Calculated properties

Within HSE06 on r2SCAN geometries, an O atom (bonded to 2 Ga and 1 Zn; 2.69 Å from the defect) at an O vacancy (charge +2; the missing O was bonded to 1 In, 1 Ga and 2 Zn; nearest metals Zn at 2.1 Å, Zn at 2.2 Å, Ga at 2.2 Å, In at 2.3 Å and Ga at 2.9 Å) in a-InGaZnO4 cooled at a rate of 3 × 10¹² K/s (remark: such values missed their lab check; a learned potential made the glass) is found to have a ¹⁷O quadrupole coupling C_Q (eQV_zz/h) of 5.19 MHz.